When TiTa2Tc (P4mm) is calculated with r²SCAN+rVV10, the density ρ is 12.80 g/cm³, the ΔE vs. competing phases is 63 meV per atom, the atomisation energy per atom is 7.33 eV atom⁻¹ and the DOS at the Fermi level is 0.96 per eV per atom. We ran r²SCAN+rVV10 on PdNb2S4 (Pbam) and found that its formation energy per atom is -0.73 eV atom⁻¹.